First-principles data

- Cs3MoO5 (space group Ibam), (011) surface: the study of adsorption in HSE06+D4 (starting from r2SCAN's structures) ΔE_ads of H (HSE06-D4) -2.82 eV